{"compound": "sublimation Cu4(C3H5O2)4(s) → Cu4(C3H5O2)4(g) (C3H5O2 has SMILES CCC(=O)[O-])", "system": "molecular crystal, space group P-1, 2 formula units per primitive cell, an ordered model of a disordered crystal", "method": "rev-vdW-DF2", "remark": "this method missed its lab check on differences between like compounds; the crystal's bond lengths may be wrong, to judge by measurements; this functional's sublimation energies depend on the pseudopotentials", "static sublimation energy (no vibrations) [kJ/mol]": 172.7, "sublimation enthalpy at 298 K (estimated as the static energy minus 2RT) [kJ/mol]": 167.7, "energy to separate the crystal into unrelaxed molecules [kJ/mol]": 188.5, "energy change of a free molecule on relaxing from its shape in the crystal [kJ/mol]": -15.9}